Calculated properties

## L11 CuNi, (10-10) surface, 5.0 Å thick film
EAM (force field) results
surface energy γ: 1.83 J m-2

## CsCl-type cesium iodide, (110) surface, 15.9 Å thick film
rSCAN results
remark: doubtful: it includes the strain energy of another functional's geometry
surface energy γ: 0.13 J m-2

## La2Ni2I (P-6m2), (11-20) surface, 4.1 Å film
PBEsol results
surface energy γ: 0.99 J m-2

## orthorhombic Ga<sub>2</sub>InAs<sub>3</sub> (Cmc2<sub>1</sub>), (110) surface, 8.0 Å thick film
PBEsol results
surface energy γ: 0.52 J m-2

## monoclinic GaIn<sub>3</sub>P<sub>4</sub> (Cm), (010) surface, 8.1 Å thick film
CHGNet 0.3.0 (machine-learned potential) results
surface energy γ: 0.19 J m-2

## orthorhombic Ni<sub>3</sub>Nb (Pmmn), (100) surface, 8.4 Å thick film
PET-OMat-S (machine-learned potential) results
surface energy γ: 2.21 J m-2

## trigonal Al<sub>3</sub>InN<sub>4</sub> (P3m1), (11-20) surface, 8.0 Å thick film
PET-OMat-S (machine-learned potential) results
surface energy γ: 1.63 J m-2

## L12 FeNi<sub>3</sub> (Pm-3m), (111) surface, 8.2 Å thick film
LDA results
remark: doubtful: it includes the strain energy of another functional's geometry
surface energy γ: 2.56 J m-2

## anti-CdCl2-type caesium oxide, (11-20) surface, 10.3 Å thick film
SevenNet-0+D3(BJ) (machine-learned potential) results
surface energy γ: 0.32 J m-2

## tetragonal gallium antimonide (I-4m2), (100) surface, 5.4 Å thick film
PET-OMAD-S (machine-learned potential) results
surface energy γ: 0.27 J m-2

## NbAs (I41md), (110) surface, 7.3 Å film
LDA results
remark: doubtful: it includes the strain energy of another functional's geometry
surface energy γ: 2.27 J m-2

## cubic rhenium ditelluride (Pa-3), (001) surface, 9.8 Å thick film
optB88-vdW results
remark: doubtful: it includes the strain energy of another functional's geometry
surface energy γ: 0.85 J m-2